Simulation summary

Calculations on PrBr<sub>2</sub> (space group No. 160) with HSE06 (remark: 4f levels left out) yield a computed band gap of 0.71 eV. With r2SCAN, we obtain for Al<sub>3</sub>AgY<sub>4</sub> (space group No. 123) a volume of 23.6 Å³ per atom. With r2SCAN shifted to the HSE06 gap, we obtain for Cu<sub>4</sub>Gd<sub>4</sub>K<sub>2</sub>S<sub>9</sub> (space group No. 12) a refractive index at 589 nm (at 13° from a) of 2.65, a refractive index at 589 nm (along b) of 2.70 and a refractive index at 589 nm (at 33° from c) of 2.81. Calculations on YAg<sub>2</sub>CsCl<sub>6</sub> (space group No. 146) with r2SCAN+rVV10 shifted to the HSE06 gap yield a refractive index at long wavelengths of 1.81, an electronic permittivity of 3.29, a refractive index at 589 nm of 1.85, a birefringence at long wavelengths of 0.010, a birefringence at 589 nm of 0.012 and a Abbe number of 33. With r2SCAN, we obtain for Sn<sub>4</sub>MoNb (space group No. 140) a net moment of 0.00 μB per atom. With r2SCAN, we obtain for In<sub>2</sub>PtPdSr (space group No. 129) a states at the Fermi level per eV per atom of its element (Sr 4d) of 0.40, a states at the Fermi level per eV per atom of its element (Pd 4d) of 0.24, a states at the Fermi level per eV per atom of its element (Pt 5d) of 0.25, a states at the Fermi level per eV per atom of its element (In 5s) of 0.083 and a states at the Fermi level per eV per atom of its element (In 5p) of 0.54. Calculations on KCdAs (space group P4/nmm) with r2SCAN+rVV10 yield a field gradient Vzz (As) of 1.57 ×10²¹ V/m², a field gradient's asymmetry (As) of 0.00, a quadrupole coupling size (As) of 11.8 MHz and a highest NQR line (As) of 5.92 MHz. Calculations on CuNiFe<sub>2</sub> (space group No. 47) with r2SCAN yield a resistivity times mean free path along worst axis of 10.5 ×10⁻¹⁶ Ω m² and a spin polarisation of current of 58 %. With r2SCAN, we obtain for LaRh2Sn4 (space group Pnma) a states at the Fermi level of 0.31 per eV per atom. With r2SCAN+U shifted to the HSE06 gap, we obtain for Fe<sub>2</sub>Ti<sub>3</sub>SnP<sub>6</sub>O<sub>24</sub> (space group No. 1) a computed onset above band gap of 0.01 eV, an onset of direct absorption at 10 per μm of 1.42 eV, a direct absorption at 589 nm of 0.00 per μm and an efficiency of an ideal solar cell 0.5 μm thick by direct absorption of 13.3 %. With r2SCAN, we obtain for Mg2Hf4CN (space group P-3m1) a colour CIELAB (L*) of 75, a colour CIELAB (a*) of 5, a colour CIELAB (b*) of 7 and a colour CIELAB (C*) of 8. Calculations on Ag2CuUCl8 (space group P2/m) with r2SCAN+rVV10 yield a net moment of 0.00 μB per atom. Calculations on CsMoAs<sub>2</sub>O<sub>8</sub> (space group No. 2) with r2SCAN+U yield a computed band gap of 1.36 eV. With r2SCAN, we obtain for the 193Ir Mössbauer spectrum of ZrCoIrSn (space group F-43m) an isomer shift against Ir metal (Ir) of 0.22 mm/s and a quadrupole splitting (Ir) of 0.00 mm/s. Calculations on InPd<sub>4</sub>Ba<sub>2</sub>Ge<sub>3</sub> (space group No. 115) with r2SCAN yield an interband ε2 (3 eV) of 5.8 and an interband ε2 (5 eV) of 6.8. With r2SCAN+rVV10, we obtain for Tl<sub>5</sub>Se<sub>2</sub>Cl (space group No. 130) a mean Bader basin volume (Tl) of 29.0 Å³, a mean Bader basin volume (Se) of 30.5 Å³ and a mean Bader basin volume (Cl) of 28.4 Å³.